DFT results

According to DFT-r2SCAN, Al2 Mg1 N4 Si1 (I-42m) has a D_calc of 3.21 g cm⁻³, a ΔE vs. competing phases of 43 meV per atom and an atomisation energy per atom of 5.55 eV atom⁻¹.
At the DFT-r2SCAN level, B8 Ba4 Cl3 Na1 O18 Sc2 (P42nm) shows a D_calc of 3.62 g cm⁻³, a ΔE vs. competing phases of 37 meV per atom and an atomisation energy per atom of 6.33 eV atom⁻¹.
According to DFT-r2SCAN, Se3 Zr2 (R-3c) has a D_calc of 5.73 g cm⁻³, a ΔE vs. competing phases of 83 meV per atom, an atomisation energy per atom of 5.30 eV atom⁻¹ and a DOS(EF) of 0.38 per eV per atom.
At the r2SCAN+rVV10 level, Cd1 Cu1 Ga1 Hg2 Te5 (C2221) shows a D_calc of 6.80 g cm⁻³, a ΔE vs. competing phases of 18 meV per atom and an atomisation energy per atom of 2.53 eV atom⁻¹.
At the DFT-PBEsol level, SrCaGe3 (Pnma) shows a D_calc of 4.82 g cm⁻³, a ΔE vs. competing phases of 98 meV per atom and a DOS(EF) of 0.43 per eV per atom.
According to r2SCAN+U, Mg1 Ni1 O2 (R-3m) has a D_calc of 5.18 g cm⁻³ and a ΔE vs. competing phases of 17 meV per atom.
At the DFT-PBEsol level, Ca4 K6 Mn10 Sb7 Sn3 (P4mm) shows a D_calc of 4.63 g cm⁻³, a ΔE vs. competing phases of 212 meV per atom and a DOS(EF) of 0.32 per eV per atom.
According to DFT-r2SCAN, Ge4 Sc9 Si12 W11 (Pm) has a D_calc of 8.85 g cm⁻³, a ΔE vs. competing phases of 65 meV per atom, an atomisation energy per atom of 5.96 eV atom⁻¹ and a DOS(EF) of 0.31 per eV per atom.